| compound | system | theory | remark | all-site mean magnitude of C_Q (eQV_zz/h) for ⁷¹Ga [MHz] | mean abs(C_Q) of ⁷¹Ga (15 sites, Ga–O CN = 4) [MHz] | mean abs(C_Q) of ⁷¹Ga (8 sites, Ga–O CN = 5) [MHz] |
|---|---|---|---|---|---|---|
| a-InGaZnO$_{4}$ | 24 Ga atoms, quenched sample no. 7, free of defects | DFT (r2SCAN) | such values missed their lab check; a learned potential made the glass | 14.4 | 13.6 | 16.0 |